compound  symmetry  system  theory  remark  ionisation energy [eV]
MoSSe  R3m  two-dimensional (2D) nanosheet, 2 layers thick  rVV10  doubtful  4.70
NbTlNa2O4(100) slab  I-42m  film thickness 8.8 Å  HSE06  -  6.81
InCa3N3(001) slab  Cmcm  film thickness 5.0 Å  r2SCAN+rVV10  -  3.69
Sc2S3(001) slab  Fddd  film thickness 10.9 Å  HSE06  -  6.19
PtSSe  C2/m  two-dimensional (2D) nanosheet, 1-layer slab  HSE12  -  6.57
AuAgCs2Te2(11-20) slab  P-6m2  film thickness 7.1 Å  LDA  -  4.00
NaH3O2  Pbca  two-dimensional (2D) nanosheet, 2 layers thick  MS1  -  5.65
Sr2La2O5  Cmce  (001) surface, 10.2 Å film  vdW-DF-C09  -  3.71